Calculated properties

## PbNaCs2F6 (#225)
r²SCAN+U results
volume: 19 A^3/atom

## SrCsTeCl (#129)
r²SCAN results
ε_∞: 3.70
min ω_opt(Γ): 25 1/cm
maximum zone-center phonon frequency with LO-TO splitting: 165 1/cm

## Ti3Li4O8 (#22), element: Li
the filling of voids (a learned potential's choice of filling) results
incorporated Li content x (atoms/f.u.): 1

## Fe4HfP2 (#136)
r²SCAN results
maximum on-site magnetic moment: 2.42 Bohr magnetons
μ_0M: 1.21 T
Fermi-level spin polarization magnitude: 44 %
ferromagnetic stabilization energy relative to the lowest competing magnetic order: 40 meV per magnetic atom

## RuFeSi (#62)
GGA-PBEsol results
magnetization M: 0.0 μB/atom

## Ba4Mo2O7 (C2/m)
r²SCAN+U results
volume: 17 A^3/atom

## GaMgEu (#62)
GGA-PBE results
D_calc: 5.34 g/cm³
formation energy ΔE_cp relative to the most competing phases: 12 meV/atom
cohesion energy: 2.40 eV atom⁻¹
electronic density of states at the Fermi level N(E_F): 1.09 per eV per atom

## Os2InO6 (#136)
r²SCAN results
D_calc: 9.54 g/cm³
formation energy ΔE_cp relative to the most competing phases: 9 meV/atom
cohesion energy: 5.24 eV atom⁻¹
electronic density of states at the Fermi level N(E_F): 0.29 per eV per atom

## VIrSr2O6 (#12)
r²SCAN results
magnetization M: 0.0 μB/atom

## LiMnN (F-43m)
GGA-PBE results
volume: 10 A^3/atom

## VCu3O4 (#15)
r²SCAN results
magnetization M: 0.0 μB/atom

## ordered K0.5Na1.5CoO3 (#1)
r²SCAN results
D_calc: 2.95 g/cm³
formation energy ΔE_cp relative to the most competing phases: 42 meV/atom
cohesion energy: 3.99 eV atom⁻¹

## Tm6O7Se2 (#164)
r²SCAN results
remark: 4f moments left out
magnetization M: 0.0 μB/atom

## IrCs2H5 (#123)
HSE results
computed E_gap: 1.9 eV

## MgF2·4H2O (P21/c)
r²SCAN+D3 results
magnetization M: 0.0 μB/atom

## BaK4As2 (#62)
r²SCAN+rVV10 results
formation energy: -0.7 eV atom⁻¹